Calculated properties

Task: estimate the r2SCAN-D4//ωB97X-D3(BJ) result for the gas-phase electron-impact dissociative ionization e + Al(O2CH)3 → Al(O2CH)2⁺ + O2CH + 2e (remark: not checked against measurements).
Answer: thermochemical reaction threshold ΔE(0 K) 11.89 eV

Q: What does transition-state theory on RPBE//r2SCAN+rVV10 give for the etch step (*O)2SiF2 + PF3(g) → (*O)SiF3 + *OPF2 (PF3 breaking the Si-O back bond) on OH-terminated α-quartz SiO2(0001) (geminal silanols, 9.7 OH/nm²) (lateral cell size: 1.44 nm²) (remark: r2SCAN+rVV10 missed its lab check on barriers)?
A: The log10 reaction rate (s⁻¹ per free site, from gas, 1 Torr, 25 °C) is -66.6, the log10 reaction rate (s⁻¹ per free site, from gas, 1 Torr, 250 °C) is -37.8 and the log10 reaction rate (s⁻¹ per free site, from gas, 1 Torr, 600 °C) is -22.3.

Q: What does ωB97M-V//r2SCAN+rVV10 give for tetrakis(tert-butoxo)hafnium adsorbed on amorphous HfO2 film surface with an areal OH density of 6.7/nm² (2.39 nm² periodic slab model) (remark: not checked against measurements; one patch of a glass that a learned potential made)?
A: The molecular ΔE_ads (negative for binding) is -2.71 eV.

Q: What does DD-r2SCAN give for Rh on Al's site in α-Al2O3 (space group R-3c) (net spin 2 μB at charge -2 and 1 μB at charge -3) (remark: one charge is never the lowest (negative U); a lower electronic state was found; such values missed their lab check)?
A: The vertical absorption energy for exciting an electron from the defect at charge -3 to the conduction band is 3.78 eV and the vertical emission energy for radiative capture of a hole by the defect in charge state -3 is 6.37 eV.

Task: estimate the LAK + Boltzmann transport with a constant mean free path result for Ba1 Ge3 Pt1 (space group I4mm, #107) (geometry optimized at the r²SCAN level) (remark: the same calculation in r2SCAN missed its lab check).
Answer: apparent carrier concentration from the magnitude of the mean Hall coefficient at 295 K 4.73 ×10²² cm⁻³ and μ_H(295 K) per nm of mean free path 0.737 cm²/(V s)

Task: estimate the r2SCAN meta-GGA result for interstitial H at the coincidence interface of B20 CoSi(001) with Ta-terminated WC-type TaN(0001) (1 solute per 1.54 nm², 8:21 surface unit cell match, twist angle 0°, TaN strain -0.5% and -1.5%) (remark: not checked against measurements; an idealized interface, with no sites tried inside the TaN; the host has moments that may be an artifact; the interface was relaxed in a higher electronic state; the conductor would break within itself first).
Answer: ΔE_FS of an interstitial solute, bulk CoSi site to CoSi fracture surface (negative if bound) -1.26 eV

Q: What does rev-vdW-DF2 give for the reaction MoO(Cp)* → MoO* + (Cp)* on Mo(111)?
A: The d_TS(Mo-C), breaking bond is 3.08 Å, the absolute value of the transition-state imaginary frequency, frozen slab is 101 cm^-1, the net QTAIM charge on the adsorbate in the transition state is -1.28 e and the ZPE correction to the forward barrier is -0.01 eV.

Task: estimate the harmonic transition-state theory on r2SCAN+rVV10//rev-vdW-DF2 result for the reaction Co(tmeda)Cl2* + H* → Co(tmeda)Cl* + HCl* on Co/Si-terminated CoSi(100) (tmeda: tetramethylethylenediamine) (remark: the same calculation in rev-vdW-DF2 missed its lab check on barriers; the energy of spin polarization is rev-vdW-DF2's; the barrier may be far too high, as the path may not begin at the reactant's lowest pose; probably too high; only an estimate, as no saddle converged; the slab's lower magnetic state isn't used).
Answer: log10 of the forward rate constant in s⁻¹ at 200 °C, per site at unit coverages -2.9, log10 of the forward rate constant in s⁻¹ at 300 °C, per site at unit coverages 0.3, log10 of the forward rate constant in s⁻¹ at 400 °C, per site at unit coverages 2.6 and base-10 logarithm of the per-site reverse rate constant in s⁻¹ at 300 °C and unit coverages 10.1

Task: estimate the ωB97X-D3(BJ) result for gaseous MoO(OH)Cl3.
Answer: dipole moment μ 2.53 D

Q: What does r2SCAN with semicore states give for an O atom (bonded to 1 In, 2 Ga and 1 Zn at 1.85 to 2.19 Å) in amorphous In-Ga-Zn-O (In:Ga:Zn = 2:1:2) (quenched sample no. 1, free of defects) (remark: such values missed their lab check; a learned potential made the glass)?
A: The ¹⁷O quadrupole coupling constant (C_Q) is 2.62 MHz.

Task: estimate the r2SCAN with HSE06 band edges result for a Ge substitutional on La (GeLa) in hexagonal La2O3 (space group P-3m1, #164) (remark: this method missed its lab check).
Answer: most positive stable charge state 1 e and lowest stable defect charge state -1 e

Task: estimate the r2SCAN meta-GGA result for Hf0.5Zr0.5O2 in the antipolar Pbca structure with a cation-site Si doping level of 6.25% (-1% biaxial strain relative to the polar phase's (111) plane, lowest-energy orientation for this phase, one Hf15Zr15Si2O64 SQS cell) (remark: not checked against measurements).
Answer: shortest edge length of the pseudo-cubic unit cell 5.006 Å, median of the three pseudocubic lattice parameters 5.053 Å and longest pseudocubic axis 5.218 Å